Computed values

Formula; Case; Theory; Mean S-Cu bond length to the surface [Å]; Bader charge of the largest adsorbed moiety of a molecule, averaged over the molecules [e]; Change in surface dipole moment per simulation cell from the uninhibited surface (positive when its positive end faces outward) [e Å]
clean Cu(111); full inhibitor layer of methanethiol (bound by MeSH → CH3S* + ½ H2), surface cell area 1.48 nm², 6.1 molecules nm⁻²; r²SCAN+rVV10; 2.31; -0.40; 1.31